dissociative ionization of gas-phase TiF3 by electron impact to give TiF2⁺ + F + 2e⁻ by CCSD(T)//ωB97X-D3(BJ) (remark: not checked against measurements) → minimum energy thermochemically required for the reaction at 0 K 14.35 eV
loss of one H atom from adsorbed CHCHCHC to the Ru(10-11) surface, leaving CCHCHC* and H* by harmonic transition-state theory on r2SCAN+rVV10//rev-vdW-DF2 (remark: the same calculation in rev-vdW-DF2 missed its lab check on barriers) → log10(kf/s⁻¹) at 200 °C 9.3, log10(kf/s⁻¹) at 300 °C 10.1, log10(kf/s⁻¹) at 400 °C 10.6, log10 of the reverse rate constant in s⁻¹ at 300 °C, per site at unit coverages 4.7
amorphous In-Ga-Zn oxide (In:Ga:Zn = 4:1:1), O atom (neighbours Ga at 1.79 Å (which has 4 O), In at 2.08 Å (5 O), In at 2.17 Å (6 O); 2.7 Å from the defect) at an O vacancy holding one H (charge +1; as H on metal; the missing O was bonded to 2 In and 1 Ga; nearest metals In at 2.0 Å, In at 2.2 Å, Ga at 2.9 Å, In at 3.3 Å and In at 3.9 Å) by HSE06 on r2SCAN geometries (remark: such values missed their lab check; a learned potential made the glass; includes a lasting rearrangement of the glass) → ¹⁷O C_Q -4.00 MHz, electric-field-gradient (EFG) asymmetry η 0.68
Ga-O bond breaking by H3PO4(aq) in Ga2O3 modeled as a Ga(OH)2(H2O)-OGa(OH)2(H2O) cluster, 3 additional explicit water molecules, 1 M etchant, pathway in which the metal first binds the incoming group by r2SCAN-D4/SMD//B3LYP-D4 (remark: this method missed its lab check; includes the metal's uptake of water; the metal may hold too few waters; forms with a further bridge, which can be much lower, were left out) → free energy of the pre-reaction complex with respect to the isolated reactants at 25 °C -21.9 kJ/mol, ΔG‡(TS1) vs. separated reactants (Ga–O formation, 25 °C) -7.3 kJ/mol, Gibbs free energy change from the separated reactants to the bond-intact intermediate bearing a new non-water ligand on the metal center at 25 °C -54.7 kJ/mol, free energy of the second transition state (Ga–O bond breaking) relative to the isolated reactants at 25 °C -24.5 kJ/mol, product-complex free energy at 25 °C, referenced to the free reactants -41.5 kJ/mol